Simulation summary

r2SCAN molecular dynamics predicts that the recoil ejection of V from the surface of VN(100) surface without adsorbates (kick along the outward normal to the V atom, which has 5 V-N bonds to the surface and lies 0.33 Å below the highest atom, 0.67 nm² cell at 0 K, one trajectory after a recoil of 8.125 eV) has a rise of the V (at 110.62 fs) of 3.54 Å and a rise of the V (at 141.49 fs) of 4.00 Å.